{"compound": "AgAlSnS4", "space_group": "I-4", "method": "r²SCAN+rVV10", "remark": "doubtful: it includes the strain energy of another functional's geometry", "formation energy per atom [eV per atom]": -0.75}